Simulation summary

* WMoN2F2 in P-6m2: LDA density of states within about 0.2 eV of the Fermi level 1.211 states/eV per atom